DFT results

Q: What does B3LYP give for Ca27SiC26Se9 in P3m1?
A: The heat of formation is -0.78 eV/atom.

Q: What does HSE06 give for LiB6C in Immm?
A: The calculated energy band gap is 3.49 eV.

Task: estimate the r²SCAN+rVV10 result for In12GeSi12Se35 in Cm.
Answer: atomic volume 25.0 Å^3/atom

Task: estimate the r²SCAN+U+rVV10 result for Al7Cr3Te14 in P-3.
Answer: calculated energy band gap 0.00 eV

Q: What does r²SCAN+rVV10 give for GdAgHg2Cd12S16 in I-42m (remark: the magnetic order is undecided)?
A: The magnetic moment per atom is 0.22 μB per atom.

Q: What does r2SCAN give for Hg5Cd5Te2S8 in P21?
A: The high-frequency dielectric constant ε_∞ (r2SCAN) is 7.89.

Q: What does r2SCAN give for the (112) face of TiNi2Cu in I4/mmm (nonmagnetic calculation)?
A: The E_vac − E_F is 4.67 eV.

Task: estimate the HSE06 result for MnPaU3N8 in I4mm.
Answer: calculated energy band gap 0.30 eV